DFT results

crystal	case	theory	remark	result
Ru(0001), with a full layer of H in fcc hollows	reaction Ru(tmm)(CO)3 → C7H5O3Ru* + H* (by C-H scission; Ru(tmm)(CO)3 = tricarbonyl(trimethylenemethane)ruthenium), 1.01 nm² cell, gas at 10 Pa	transition-state theory on optB88-vdW//r²SCAN+rVV10	r2SCAN+rVV10 missed its lab check on sticking probabilities; another reaction may be faster; assumes that the H is carried off; with estimated vibrations	log10(r_net / s⁻¹) per site at 150 °C, competing reactions neglected -19.1; log10(r_net / s⁻¹) per site at 250 °C, competing reactions neglected -15.6; log10(r_net / s⁻¹) per site at 350 °C, competing reactions neglected -13.3; log10(r_net / s⁻¹) per site at 450 °C, competing reactions neglected -11.5
hexagonal La₂O₃(0001) surface with a hydroxyl density of 10.0 OH/nm²	reaction [C4H9S]* + Hf(NMe2)4 → NMe2* + [C4H9S]Hf(NMe2)3 (Hf(NMe2)4 = tetrakis(dimethylamido)hafnium) at a full inhibitor layer of butanethiol (bound by BuSH + OH* → C4H9S* + H2O; 5.8 per nm²), 1.20 nm² cell, gas at 10 Pa	transition-state theory on rev-vdW-DF2//r²SCAN+rVV10	not checked against measurements; from a constrained structure, not a true saddle; the final products' energy is unknown; the slab has a lower form; the surface has many forms, and lower ones may exist; with estimated vibrations	log10(r_net / s⁻¹) per site at 150 °C, competing reactions neglected -120.7; log10(r_net / s⁻¹) per site at 250 °C, competing reactions neglected -99.2; log10(r_net / s⁻¹) per site at 350 °C, competing reactions neglected -84.5